First-principles data

Q: What does r2SCAN+rVV10 give for Fr2Pd3Te4 (Fmmm, orthorhombic)?
A: The mean atoms-in-molecules (AIM) charge on Fr is 0.77 e, the mean atoms-in-molecules (AIM) charge on Pd is -0.20 e and the mean atoms-in-molecules (AIM) charge on Te is -0.24 e.

Task: estimate the r2SCAN result for BaIrGa4 (Pmma, orthorhombic).
Answer: mean atoms-in-molecules (AIM) charge on Ba 1.21 e, mean atoms-in-molecules (AIM) charge on Ir -1.47 e and mean atoms-in-molecules (AIM) charge on Ga 0.06 e

Q: What does r2SCAN+rVV10 give for GST (Ge2Sb2Te5) (Cm, monoclinic)?
A: The mean atoms-in-molecules (AIM) charge on Ge is 0.40 e, the mean atoms-in-molecules (AIM) charge on Sb is 0.57 e and the mean atoms-in-molecules (AIM) charge on Te is -0.39 e.

Task: estimate the r2SCAN+rVV10 result for C16H12N2O4PbS (P-1, triclinic).
Answer: mean atoms-in-molecules (AIM) charge on N -1.33 e, mean atoms-in-molecules (AIM) charge on H 0.09 e, mean atoms-in-molecules (AIM) charge on Pb 1.42 e, mean atoms-in-molecules (AIM) charge on C 0.32 e, mean atoms-in-molecules (AIM) charge on O -1.27 e and mean atoms-in-molecules (AIM) charge on S 0.02 e

Q: What does r2SCAN give for RhCuZn3 (Cmcm, orthorhombic)?
A: The mean atoms-in-molecules (AIM) charge on Rh is -0.67 e, the mean atoms-in-molecules (AIM) charge on Cu is 0.00 e and the mean atoms-in-molecules (AIM) charge on Zn is 0.22 e.

Q: What does r2SCAN+U give for Pb3Mn5V2O16 (P-3m1)?
A: The mean atoms-in-molecules (AIM) charge on Pb is 1.49 e, the mean atoms-in-molecules (AIM) charge on Mn is 1.85 e, the mean atoms-in-molecules (AIM) charge on V is 2.25 e and the mean atoms-in-molecules (AIM) charge on O is -1.14 e.

Q: What does r2SCAN+rVV10 give for Sr2Pd3BiSb4 (P-4m2)?
A: The mean atoms-in-molecules (AIM) charge on Sr is 1.43 e, the mean atoms-in-molecules (AIM) charge on Pd is -0.65 e, the mean atoms-in-molecules (AIM) charge on Bi is 0.31 e and the mean atoms-in-molecules (AIM) charge on Sb is -0.31 e.

Q: What does r2SCAN give for YMg14Sn (Amm2, orthorhombic)?
A: The mean atoms-in-molecules (AIM) charge on Sn is -2.76 e.